{"formula": "CoAl", "sg": "Pm-3m, cubic", "case": "(100) equi-biaxial tensile straining with free Poisson relaxation perpendicular to the plane", "xc": "PBEsol", "mean in-plane true stress (at 0.8% biaxial strain) [GPa]": 2.63, "mean in-plane true stress (at 2% biaxial strain) [GPa]": 6.57, "mean in-plane true stress (at 4% biaxial strain) [GPa]": 12.4}